Computed values

Formula	Space group	Method	Result
BaSrPt2Ga2	P-3m1	r2SCAN	electrons per atom (filled shells, Ba 5p) 5.9; band centre from the Fermi level (filled shells, Ba 5p) -13.79 eV; electrons per atom (filled shells, Pt 5d) 9.2; band centre from the Fermi level (filled shells, Pt 5d) -3.24 eV; electrons per atom (filled shells, Ga 4s) 1.5; band centre from the Fermi level (filled shells, Ga 4s) -6.43 eV
C10H11N3O2	P-1	HSE06	computed least direct gap 2.24 eV; computed band gap with spin-orbit coupling 2.03 eV
ZrTaCo2Ir2Zn2	P-4m2	r2SCAN	unscreened plasma energy of free electrons 3.76 eV; least unscreened plasma energy over polarisations 3.51 eV; lowest plasmon 15.65 eV; sunlight absorbed by an opaque piece 49 %; daylight through a 10 nm film 22 %; width of hyperbolic range 0.00 eV
C12H10CoN2O6	C2/c	r2SCAN+rVV10	bulk modulus 28 GPa
YFeCoSi2	I-4m2	HSE06	computed band gap 0.00 eV
Hf4Ni3Ir	Pmm2	r2SCAN	reflectance (450 nm) 50 %; reflectance (550 nm) 53 %; reflectance (633 nm) 57 %; reflectance (650 nm) 58 %
KMo3O6(PO4)2	P2_1/m	r2SCAN+U shifted to the HSE06 gap	refractive index at long wavelengths 2.00; electronic permittivity 3.99; refractive index at 589 nm 2.14; birefringence at long wavelengths 0.184; birefringence at 589 nm 0.367; onset of direct absorption at 1 per μm 2.48 eV
CaCoSi2	Cmcm	r2SCAN	states at the Fermi level per eV per atom of its element (Ca 3d) 0.24; states at the Fermi level per eV per atom of its element (Co 3d) 0.57; states at the Fermi level per eV per atom of its element (Si 3p) 0.22
CaPtTeO6	P312	r2SCAN	energy above hull 0.0 meV/atom; cohesive energy 4.58 eV/atom; density 6.47 g/cm³; formation energy with spin-orbit coupling -1.573 eV/atom
Y5Pt2Sb	I4/mcm	r2SCAN	wavelength (dip in reflectance) 500 nm; reflectance (dip in reflectance) 33 %
MnFe3O5	Cmcm	r2SCAN+U	mean Bader basin volume (Mn) 9.8 Å³; mean Bader basin volume (Fe) 8.0 Å³; mean Bader basin volume (O) 11.6 Å³
YScAuIn	F-43m	r2SCAN	reflectance (450 nm) 44 %; reflectance (550 nm) 42 %; reflectance (633 nm) 43 %; reflectance (650 nm) 44 %